Computed values

Calculations on the band of the antisymmetric Si-O stretch of O bonded to two Si (the lower in wavenumber of 2 such; 3 modes per cell) on α-cristobalite SiO2(101) surface with 2.4 trimethylsiloxy and 2.4 OH groups per nm² (cell covering 1.6 square nanometres) with DFT (PBEsol) (remark: not checked against measurements; one of several forms of this termination) yield an infrared intensity (per cell, field normal to the surface) of 420 km/mol.
Calculations on a surface Zn atom (bonded to 3 O, and to N of the adsorbate; 1.6 Å below the adsorbate-free surface's top heavy atom) beside intact adsorbed Sn(NMe2)4 on bare amorphous InGaZnO4 (coverage 0.86 per nm²) with PBEsol ΔSCF on r²SCAN+rVV10 geometries (remark: its lab check passed, but had no case like this; one small patch, and a learned potential made the glass; its calibration, in a metal, may not carry over) yield a core-level Zn 2p3/2 binding energy (from the vacuum level of the adsorbate-free surface, calibrated to one measured line) of 1027.29 eV.
Calculations on SiH3SiH2 on the Si-terminated tetragonal MoSi2(112) surface at an initial Mo coverage of 19.4 atoms/nm² (1.24 nm² of surface per periodic cell) with optB88-vdW//rev-vdW-DF2 (remark: the same calculation in rev-vdW-DF2 missed its lab check on clean surfaces; a pose with a barely broken bond is lower; an adsorbed state may be short-lived) yield a formation energy (against SiH4(g) and H2(g)) of -3.22 eV and a change in adsorption energy from the clean surface (positive if weaker) of -2.28 eV.
With r2SCAN meta-GGA, we obtain for the N dopant at the O site of amorphous In-Zn-O with cation ratio In:Zn = 1:2 (O site, defect-free cell: d(O–Zn) = 2.00, 2.09 Å, d(O–In) = 2.08, 2.09 Å) (remark: a learned potential made the glass; not checked against measurements, and a related check on crystals missed; a single hole may be bound too weakly; one site in one model; may include the glass's own relaxation; includes a lasting rearrangement of the glass) a transition level below conduction band (+1/0) of 0.05 eV, a transition level below conduction band (0/-1) of 0.31 eV, a transition level above valence band (+1/0) of 0.94 eV and a transition level above valence band (0/-1) of 0.68 eV.
With DFT (PBEsol), we obtain for wurtzite Al0.67Sc0.33N with Ga on 16.7% of the cation sites ((0001) film at -1% biaxial strain, one quasi-random Al24Sc16Ga8N48 cell, uniform polarization reversal through the layered hexagonal structure) (remark: not checked against measurements) a switching barrier of 296.9 meV per formula unit and an energy of the reversed state relative to the start, with the dopants left in place of 1.6 meV per formula unit.
With r²SCAN+rVV10, we obtain for lone ruthenium atom on a free-standing one-layer h-BN membrane with a 21.8° pentagon/heptagon tilt grain boundary of the B-B bonded type (where the adatom comes to rest after approaching the upper face) a Bader charge of Ru of -0.16 e, a Hirshfeld moment of Ru of 1.91 μB, a net spin moment of 2 μB and a shortest Ru-B distance of 2.00 Å.
Calculations on a single gas-phase pair of neutral Mg and Se atoms (pair energy minus the sum of the isolated-atom energies, lowest state found) with scalar-relativistic MP2 (remark: not checked against measurements) yield an interaction energy (0.2 Å apart) of 7822.1 eV, an interaction energy (0.25 Å apart) of 4917.4 eV, an interaction energy (0.3 Å apart) of 3219.0 eV, an interaction energy (0.35 Å apart) of 2181.8 eV, an interaction energy (0.4 Å apart) of 1530.6 eV and an interaction energy (0.45 Å apart) of 1111.1 eV.
Calculations on a 2-atom Ta cluster on W(110) (lowest form found, unreacted with the surface) with r²SCAN+rVV10 (remark: this method missed its lab check) yield a binding energy per atom against isolated adatoms (positive if bound) of 0.21 eV, an energy to detach one atom as an isolated adatom of 0.43 eV, an energy per atom relative to the bulk metal of 0.70 eV and a binding energy per atom against free atoms (positive if bound) of 7.60 eV.
Calculations on Ga replacing Si (Ga_Si) in 4H-SiC [P63mc] (Si(h) site, total magnetization 1 μ_B (q = 0) and 0 μ_B (q = -1)) with HSE06 + one-dimensional multiphonon theory (remark: the carrier changes its orbital on the way; from an extrapolated curve; near or past the s-wave limit, so it only shows fast capture; such values missed their lab check badly, and real capture can be far faster) yield a direct multiphonon capture cross-section at 300 K (hole capture at charge -1) of 1.8e-12 cm², a direct multiphonon capture cross-section at 150 K (hole capture at charge -1) of 3.7e-12 cm², a direct multiphonon capture cross-section at 450 K (hole capture at charge -1) of 1.2e-12 cm², a direct multiphonon capture coefficient at 300 K (hole capture at charge -1) of 1.7e-05 cm³/s and an activation energy of the capture cross-section near 300 K (hole capture at charge -1) of -0.03 eV.
With HSE06 on r²SCAN geometries, we obtain for an O atom (neighbours Zn at 1.93 Å (which has 4 O), In at 2.11 Å (5 O), In at 2.14 Å (5 O); H at 2.25 Å; 2.25 Å from the defect) at interstitial H (charge 0; as H on metal; nearest metals Zn at 1.7 Å, In at 2.5 Å, In at 2.7 Å, Zn at 2.9 Å and In at 3.1 Å) in a-InGaZnO (In:Ga:Zn = 4:1:1) (remark: a learned potential made the glass; the structure isn't a minimum in HSE06; this form is never the stable one in HSE06) a net s spin on the atom (in its PAW sphere) of 0.007 electrons and a net p spin on the atom (in its PAW sphere) of 0.156 electrons.
With r2SCAN meta-GGA, we obtain for Cr on Ir's site in fcc Ir [Fm-3m] a local moment on the solute of 2.2 μB and a change in the total moment from the defect of 1.1 μB.
Calculations on the aqueous oxidation of the Si-Ge bond of SiH2(GeH3)-GeH3 (a cluster model of SiGe) by H2O2 with H3O⁺ (3 further explicit waters, etchant at 1 mol/L, its parts already together, one-step oxidation) with ωB97M-V/C-PCM//B3LYP-D4 (remark: this method missed its lab check; the change with temperature is unreliable; ωB97M-V's barriers for Ge and SiGe are far above those from measured etch rates) yield a log10 of the Eyring rate per bond in s⁻¹ (80 °C, 1 mol/L of preassociated etchant) of -8.9.
With r²SCAN + a Boltzmann size-effect model, we obtain for W5Si3 [I4/mcm] (averaged over orientations, single crystal with fully diffuse surfaces) (remark: not checked against measurements; its bulk resistivity comes from a calculation that missed its lab check) a thin-film resistivity at 295 K (5 nm thick) of 63.6 μΩ cm, a thin-film resistivity at 295 K (10 nm thick) of 55.4 μΩ cm, a thin-film resistivity at 295 K (20 nm thick) of 51.4 μΩ cm and a thin-film resistivity at 295 K (50 nm thick) of 49.3 μΩ cm.
With r²SCAN+rVV10, we obtain for 2H-MoS2 (P63/mmc) with P on 2.08% of the S sites (7.7×10²⁰ cm⁻³) (bulk layered crystal, periodic array of neutral dopants, at the undoped r2SCAN+rVV10 lattice) (remark: not checked against measurements) a mean linear lattice strain if the cell were freed of -0.169 %, a lattice strain along c if the cell were freed of -0.870 %, a lattice strain perpendicular to c if the cell were freed of 0.182 %, a linear lattice strain per dopant density of -2.19 Å³ and a calculated change in the band gap from the dopants' lattice strain alone of -0.050 eV.
With ωB97M-V/SMD//B3LYP-D4, we obtain for the transformation of Si(OH)2(NH2)2 plus H3PO4 into NH3 plus Si(OH)2(NH2)(OP(O)(OH)2) under aqueous conditions (pure water as a continuum only, non-dissociated solutes at 1 mol/L) (remark: checked against only a few measurements) a Gibbs energy of reaction at 25 °C of -52.5 kJ/mol and an electronic energy of reaction of -70.2 kJ/mol.
With RPBE ΔSCF on r²SCAN+rVV10 geometries, we obtain for a P atom (bonded to 3 F and Ni; one of 4 alike) of gaseous tetrakis(trifluorophosphine)nickel (Ni(PF3)4) (free gas-phase molecule) (remark: its lab check passed, but lacked some of these elements) a core-level P 2p3/2 binding energy (from the vacuum level, calibrated to one measured line) of 140.76 eV and a core-level P 2p3/2 binding-energy shift (relative to P bonded to 3 H in gaseous PH3) of 3.72 eV.